Calculated properties

Task: estimate the DFT (PBEsol) result for the Σ9 (110) twist grain boundary in bcc Mo (remark: not checked against measurements).
Answer: work of separation 5.10 J/m²

Task: estimate the r2SCAN meta-GGA result for the Σ33 (441)[1-10] symmetric tilt grain boundary in CsCl-type RuAl (remark: not checked against measurements; may not be converged).
Answer: work of separation 3.50 J/m²